First-principles data

compound & space group & system & functional & remark & ΔE$_{sub}$ [eV] \\
\hline
Hg$_{3}$AsS$_{4}$Br & P6$_{3}$mc, No. 186 & Tl$_{Hg}$, site fraction 1/12 & SOGGA & doubtful: it includes the strain energy of another functional's geometry & 0.46 \\
Nb$_{3}$Mo$_{3}$CoAl & R3, No. 146 & Fe$_{Co}$, site fraction 1/4 & PBEsol & - & -0.03 \\
ScAg2ZnF7 & Imm2 & Cd substituting for Zn, 1 in 4 & r2SCAN & - & 0.73 \\
Sn$_{4}$Ge$_{2}$S$_{3}$Te$_{3}$ & Pm, No. 6 & As$_{Te}$ (next to 6 Sn), site fraction 1/6 & r2SCAN & - & 0.43 \\
SbS & P$\bar{3}$m1, No. 164 & Bi$_{Sb}$ (site 2 of 3), site fraction 1/18 & r2SCAN+D4 & doubtful: the cells may differ in a second way, such as a distortion that only some of them made, so their differences needn't come from the stated change & -0.59 \\
Ga$_{4}$TeSe$_{3}$ & Pmn2$_{1}$, No. 31 & Br$_{Te}$, site fraction 1/4 & optPBE-vdW & doubtful & -0.05 \\
NbAu & Cmme, No. 67 & Mo$_{Nb}$, site fraction 1/16 & r2SCAN & - & 0.48 \\
Ba$_{2}$CuSi$_{2}$O$_{7}$ & P$\bar{4}$2$_{1}$m, No. 113 & S$_{O}$ (site 1 of 3), site fraction 1/28 & PBEsol & - & 4.16 \\
HfPd$_{2}$Te$_{6}$ & P$\bar{3}$m1, No. 164 & Pt$_{Pd}$, site fraction 1/8 & r2SCAN+D3(BJ) & - & -0.34 \\
β-MoGe2 & I4/mmm & Hf substituting for Mo, 1 in 16 & r2SCAN & - & -0.04 \\
In$_{2}$Ga$_{2}$Al$_{3}$As$_{7}$ & Cm, No. 8 & Cd$_{Al}$ (site 3 of 3), site fraction 1/9 & TM & doubtful: it includes the strain energy of another functional's geometry & 1.36 \\
BaSiP2O8 & C2/m & Sn substituting for P, 1 in 8 & vdW-DF2 & doubtful: it includes the strain energy of another functional's geometry & 6.05 \\